We ran r2SCAN-D4//PBE0-D3(BJ) on the gas-phase reaction HfCl3 → HfCl2 + Cl (remark: not checked against measurements) and found that its heat of reaction, ΔH, at 298 K is 524.2 kJ/mol.
When gaseous Ru(PhEt)(cod) (name: (1,5-cyclooctadiene)(ethylbenzene)ruthenium) is calculated with r2SCAN-D4//ωB97X-D3(BJ) (remark: not checked against measurements; the ion is at best metastable; a dipole-bound anion wouldn't show in this basis), the adiabatic electron affinity (EA_a) is -0.18 eV.
When an N atom (in C4H10N; bonded to H and C, and to Hf of the surface) of reacted SiH2(NHtBu)2 (split into C4H12NSi (on Hf and O) and C4H10N (on Hf)) on pristine (-111) facet of m-HfO2 (adsorbate coverage of 0.76 per nm²) is calculated with r2SCAN+rVV10 (remark: other products may be lower), the d(N–H) is 1.02 Å, the d(N–C) is 1.47 Å, the length of the N-Hf bond to the substrate is 2.09 Å and the height above the topmost non-hydrogen atom of the adsorbate-free surface is 0.8 Å.
When palladium interstitial migration in β-Ga2O3 (path: the lowest for long-range travel along one line, charge 0) is calculated with HSE06 (remark: not checked against measurements), the ΔP_min, lowest principal value of the transition-state elastic dipole tensor less the orientational average of the ground-state one (P > 0 for expansion) is -2.1 eV, the ΔP2 (ΔP1 ≤ ΔP2 ≤ ΔP3), principal values of the saddle-point elastic dipole minus the orientation-averaged ground-state dipole, positive = expansive is -2.0 eV and the max. principal value of the migration dipole tensor, transition state minus orientational average of the ground state (> 0 for expansion) is 0.8 eV.
We ran r2SCAN on a free-standing 0.72 nm thick (100) film of Cu (Fm-3m) (4 atomic layers, with 7.8 H atoms/nm² adsorbed in an ordered layer on the top face) (remark: not checked against measurements) and found that its hydrogen adsorption energy ΔE_ads per adatom (referenced to ½ H2, negative if favorable, without zero-point correction) is -0.21 eV.
When an In atom (bonded to 6 O at 2.11 to 2.47 Å) in amorphous oxide with a metal composition of In:Ga:Zn = 3:1:2 (melt-quench model no. 4, without defects) is calculated with HSE06 on r2SCAN geometries (remark: such values missed their lab check, which had only other elements; a learned potential made the glass), the ¹¹⁵In quadrupolar coupling constant C_Q is 183 MHz.
When bromine incorporated on the oxygen sublattice (BrO) in B1 MgO (in the q = +1 charge state) is calculated with r2SCAN, the Br off-centering distance d_off is 0.00 Å.
We ran r2SCAN on an O atom (neighbours Zn at 1.93 Å (which has 4 O), Zn at 1.95 Å (4 O), Zn at 1.95 Å (4 O), Zn at 2.31 Å (5 O); 2.36 Å from the defect) with the most spin in its sphere at interstitial H (charge 0; as H on metal; nearest metals Zn at 1.8 Å, Zn at 2.0 Å, In at 2.4 Å, Zn at 2.6 Å and In at 3.0 Å) in amorphous oxide with a metal composition of In:Ga:Zn = 1:1:4 (remark: a learned potential made the glass; the structure isn't a minimum in HSE06; this form is never the stable one in HSE06) and found that its A_iso(¹⁷O) is -36.0 MHz, its smallest-magnitude ¹⁷O A-tensor principal component is 1.0 MHz, its ¹⁷O hyperfine principal value (intermediate in magnitude) is 1.0 MHz and its ¹⁷O hyperfine principal value (largest in magnitude) is -109 MHz.
We ran rev-vdW-DF2 on the elementary step CH3CH2CH2CH* + * → CH3CH2CH2C* + H* on Ir(211) (remark: not checked against measurements) and found that its surface reaction energy ΔE, each adsorbate in its own cell is -0.58 eV.
When SiCl2I2 adsorbed on Ni-terminated δ-Ni2Si(100) (axes b < a < c) is calculated with RPBE//rev-vdW-DF2 (remark: the same calculation in rev-vdW-DF2 missed its lab check; some starts fell apart, so it may be short-lived), the adsorption energy, with more negative values meaning stronger binding is -0.51 eV and the reaction energy of formation from gaseous HCl, SiH4, HI and H2 is -3.01 eV.
We ran HSE06 on r2SCAN geometries on a Zn atom (bonded to 3 O; 2.97 Å from the defect) at interstitial H (charge +1; as a hydroxyl; nearest metals Ga at 2.5 Å, In at 2.7 Å, Zn at 3.0 Å, In at 3.2 Å and Ga at 3.6 Å) in InGaZnO4 quenched into the amorphous state at 270 K ps⁻¹ (remark: such values missed their lab check; a learned potential made the glass) and found that its C_Q (e²qQ/h) of ⁶⁷Zn is 48.0 MHz.
When CaPtAl (Pnma, orthorhombic) (geometry optimized at the r²SCAN level, axis convention b < a < c) is calculated with r2SCAN + Boltzmann transport with a constant mean free path (remark: not checked against measurements), the three-axis average of the transverse orbital MR at a field-mean free path product of 100 T nm is 3.1 %, the three-axis average of the transverse orbital MR at a field-mean free path product of 1000 T nm is 73 %, the orbital contribution to the longitudinal magnetoresistance at Bλ = 100 T nm, averaged over x, y and z is 1.7 % and the orbital contribution to the longitudinal magnetoresistance at Bλ = 1000 T nm, averaged over x, y and z is 31 %.
We ran RPBE on Zn substituting for Ru at the Σ5 (310)[001] symmetric tilt grain boundary in CsCl-type RuAl (1.18 solute atoms per nm²) (remark: not checked against measurements) and found that its energy of segregation from the same kind of site in bulk RuAl to the most stable site (negative if bound) is -0.59 eV.
We ran rev-vdW-DF2//r2SCAN+rVV10 on the etch step F2(g) → F (on a further Ge) + F (on its neighbour Ge and a further Ge), with the surface's Ge-Ge parted (the first reaction of F2 near the Si-Ge back bond of (*Ge)(*Si)SiF2; once the site has reacted with 1 F2) on 2×1-reconstructed Si0.5Ge0.5(100) surface, one F per dimer atom (site where one silicon atom initially binds F, F, Si and Ge at 1.59, 1.59, 2.34 and 2.38 Å respectively, in-plane cell area 1.22 nm²) (remark: r2SCAN+rVV10 missed its lab check on barriers; another bond may react more easily; one random arrangement of the alloy; the saddle may be that of another motion) and found that its intrinsic activation energy (relative to the adsorbed reactant) is 0.05 eV, its transition state energy with respect to the separated reactants is -0.09 eV, its barrier height for the reverse reaction is 4.44 eV and its overall barrier (largest rise from any state to a later one) is 0.05 eV.
We ran PBEsol on rescaled r2SCAN geometries on a freestanding 0.66-nm-thick (111)-oriented thin film of Rh (Fm-3m, cubic) (3 atomic layers thick, top surface covered by an ordered hydrogen overlayer at 8 atoms nm⁻², T = 300 K, current ∥ [10-1]) (remark: not checked against measurements; functionals differ widely on its moments) and found that its ballistic conductance per unit width is 15.4 G₀/nm, its ballistic conductance per unit cross-sectional area is 1.82 ×10¹⁵ S/m², its ballistic conductance per unit area relative to bulk is 0.783, its electrical conductivity normalized to the bulk value for the same constant relaxation time is 0.484 and its fraction of the adsorbate-free film's ballistic conductance along the same lattice direction is 0.861.
When the etch step (*Si)SiH2Cl + HCl(g) → *SiH + SiH2Cl2(g) (HCl breaking the last Si-Si back bond) on Si(111), with one H on each top Si atom (1.15 nm² cell) is calculated with r2SCAN+rVV10, the Δμz per cell (TS − initial surface, z pointing out of the surface) is -0.31 e Å, the net charge on the reacting Cl atom at the transition state from Hirshfeld population analysis is -0.22 e, the net charge on the reacting H atom at the transition state from Hirshfeld population analysis is -0.02 e and the change in perpendicular dipole moment per cell from the starting surface to the end of the step (positive towards the vacuum, any evolved gas removed) is 0.10 e Å.
When (Mg, Ta)-codoped w-AlN with Mg on 16.7% and Ta on 8.33% of cation sites ((0001) layer under equibiaxial strain of +3%, one Al36Mg8Ta4N48 special quasi-random cell, domain-wall-free polarity inversion through the h-BN-like layered structure) is calculated with r2SCAN+rVV10, the transition-state cell volume normalised by the number of cation sites is 19.94 Å³, the c/a (TS) is 1.311 and the calculated band-gap energy (at the transition state) is 0.93 eV.
When the reaction SiH4(g) → SiH3* + H* (dissociative adsorption; SiH3 goes to the P atom and H to the In atom) at two bonded surface atoms (bare In and bare P) on InP(110) (clean surface) (simulation box cross-sectional area: 1.47 nm2) is calculated with transition-state theory on rev-vdW-DF2//r2SCAN+rVV10 (remark: r2SCAN+rVV10 missed its lab check on barriers), the log10 of the gas-surface reaction rate per available site (s⁻¹) at a reactant partial pressure of 1 Torr and 400 °C is -3.6, the log10 of the gas-surface reaction rate per available site (s⁻¹) at a reactant partial pressure of 1 Torr and 550 °C is -2.3, the log10 of the gas-surface reaction rate per available site (s⁻¹) at a reactant partial pressure of 1 Torr and 700 °C is -1.4, the log10(kf/s⁻¹) at 400 °C starting from the adsorbed pre-reaction complex is 3.2, the log10(kf/s⁻¹) at 550 °C starting from the adsorbed pre-reaction complex is 4.8 and the log10(kf/s⁻¹) at 700 °C starting from the adsorbed pre-reaction complex is 5.9.
We ran r2SCAN-D4//ωB97X-D3(BJ) on the gas-phase ion-pair formation e⁻ + WF6(PMe3) → WF6⁻ + PMe3⁺ + e⁻ (remark: not checked against measurements) and found that its thermochemical threshold at 0 K is 5.51 eV.
When the gas-phase dissociative ionization e⁻ + SiMe2(OtBu) → SiMe2⁺ + OtBu + 2 e⁻ is calculated with ωB97M-V//ωB97X-D3(BJ) (remark: not checked against measurements), the thermochemical threshold at 0 K is 11.41 eV.
When the gas-phase dissociative ionization e⁻ + Sn(tBu)(NMe2) → Sn(NMe2)⁺ + tBu + 2 e⁻ is calculated with r2SCAN-D4//ωB97X-D3(BJ) (remark: not checked against measurements), the thermochemical threshold at 0 K is 8.03 eV.
When one H substituting for O in amorphous In-Ga-Zn oxide (In:Ga:Zn = 1:1:2) (Fermi level at the CB minimum, reservoirs ½O2 and ½H2) is calculated with DD-PBE0 (remark: a learned potential made the glass; not checked against measurements), the std. dev. of formation energy over sites, q = +1 is 0.37 eV.
We ran PBEsol on gold incorporated on the cobalt sublattice (AuCo) in fluorite-type CoSi2 (Fm-3m, cubic) (remark: not checked against measurements) and found that its isotropic elastic dipole (positive for lattice expansion) is 14.2 eV.
When a vacancy of Si next to interstitial H in α-quartz SiO2 (P3221) (charge +1, spin 1, about C1 symmetry, nucleus: O with 1 O at 1.21 Å, part of the defect, 1.21 Å from the atom with the most spin) is calculated with r2SCAN on HSE06 geometries, the nuclear quadrupole coupling constant of ¹⁷O is -8.84 MHz and the Voronoi spin population of the atom is 0.959 electrons.
When the gas-phase dissociative ionization e⁻ + TaCl(OH) → Ta(OH)⁺ + Cl + 2 e⁻ is calculated with CCSD(T)//ωB97X-D3(BJ) (remark: not checked against measurements; a ground state's spin is unsure), the thermochemical threshold at 0 K is 12.01 eV.
We ran optB88-vdW//rev-vdW-DF2 on the SiF* adlayer on C49-TiSi2(021) (Si termination, a < c < b) (slab area 1.36 × 10⁻¹⁴ cm² per cell) (remark: not checked against measurements; the surface itself rearranges) and found that its coverage-dependent average formation energy per adsorbate, θ = 5.9 nm⁻², relative to HF, SiH4 and H2 in the gas phase is -1.41 eV, its coverage-dependent average formation energy per adsorbate, θ = 7.4 nm⁻², relative to HF, SiH4 and H2 in the gas phase is -1.36 eV and its coverage-dependent average formation energy per adsorbate, θ = 9.6 nm⁻², relative to HF, SiH4 and H2 in the gas phase is -1.32 eV.
When a two-atom system of uncharged C and W in free space (ΔE = E_pair − ΣE_atom, lowest electronic state identified) is calculated with scalar-relativistic LDA (remark: not checked against measurements; lacks spin-orbit coupling, which matters here), the interaction potential at an internuclear distance of 1.4 Å is -3.595 eV and the interaction potential at an internuclear distance of 1.5 Å is -5.766 eV.
We ran BEEF-vdW on rescaled rev-vdW-DF2 geometries on Pd(111) with one Pd atom 4.5 Å below the surface replaced by Si (remark: the same calculation in rev-vdW-DF2 missed its lab check on pure metals) and found that its substitutional formation energy E_form (Si supplied by solid silicon, Pd removed to solid palladium) is -1.77 eV.
We ran PBE0-D3(BJ)//ωB97X-D3(BJ) on the gas-phase DEA reaction WOBr4 + e⁻ → WOBr3 + Br⁻ (remark: not checked against measurements) and found that its thermochemical threshold at 0 K is -1.08 eV.
We ran r2SCAN-D4//ωB97X-D3(BJ) on dissociative ionization of gaseous CFClBrI into CFClI + Br⁺ + 2 e⁻ by electron impact and found that its thermochemical threshold at 0 K is 14.15 eV.
We ran r2SCAN on in-plane Cl diffusion at the Cu(111)/TiN(111) coincidence interface (N-terminated TiN) (4:3 surface unit cells, twist angle 30°, in-plane strain in TiN of -2.4% and -2.4%) (remark: this method missed its lab check; an idealized interface) and found that its substitutional Cl energy relative to the most stable Cl site there is 0.19 eV and its relative energy of the substitutional Cl–vacancy pair on Cu sites, referenced to the most stable Cl state there is 0.00 eV.
When CCCO* → C2* + CO* on Ru(10-15) is calculated with r2SCAN+rVV10//rev-vdW-DF2 (remark: not checked against measurements), the surface reaction energy ΔE, each adsorbate in its own cell is -1.21 eV.